{"compound": "praseodymium(III) arsenate", "space_group": "I4_1/a, no. 88", "system": "at 600 K", "method": "DFT (r2SCAN)", "lattice thermal conductivity within one 100 nm grain (a) [W/(m K)]": 3.6, "lattice thermal conductivity within one 100 nm grain (b) [W/(m K)]": 3.6, "lattice thermal conductivity within one 100 nm grain (c) [W/(m K)]": 2.7}
{"compound": "Ba6OSe3S2", "space_group": "C2/m, no. 12", "system": "holes", "method": "HSE06 + SOC", "highest power factor over relaxation time (300 K) [×10¹⁰ W/(m K² s)]": 9.7, "highest power factor over relaxation time (600 K) [×10¹⁰ W/(m K² s)]": 27, "highest power factor over relaxation time (900 K) [×10¹⁰ W/(m K² s)]": 39}
{"compound": "olivine-type Mg2SiS4", "space_group": "Pnma, no. 62", "system": "electrons", "method": "r2SCAN + SOC", "highest power factor over relaxation time (with a coefficient of at least 100 microvolt per K, 300 K) [×10¹⁰ W/(m K² s)]": 3.4, "highest power factor over relaxation time (with a coefficient of at least 100 microvolt per K, 600 K) [×10¹⁰ W/(m K² s)]": 14}
{"compound": "ZnCdMg2O4", "space_group": "I-42m, no. 121", "system": "holes", "method": "HSE06 + SOC", "Seebeck coefficient at 900 K (doping 1e+18 per cm³) [μV/K]": 842, "Seebeck coefficient at 900 K (doping 1e+19 per cm³) [μV/K]": 643, "Seebeck coefficient at 900 K (doping 1e+20 per cm³) [μV/K]": 446, "Seebeck coefficient at 900 K (doping 1e+21 per cm³) [μV/K]": 254}